Simulation summary

r²SCAN+rVV10 run on clean Cu(111) surface, reaction Hf(NEtMe)4 → Hf(NEtMe)3* + NEtMe* (Hf(NEtMe)4 = tetrakis(ethylmethylamido)hafnium) at a full inhibitor layer of 3-hexyne (bound by hexyne → C6H9* + ½ H2; 2.7 per nm²), less one molecule per cell,, lateral cell area: 1.48 nm² (remark: the inhibitors move aside, over an unknown barrier) finished: Bader charge of the reacting Cu atom at the transition state = 0.22 e, Bader charge of the reacting Hf atom at the transition state = 2.35 e, Bader charge of the reacting N atom at the transition state = -1.08 e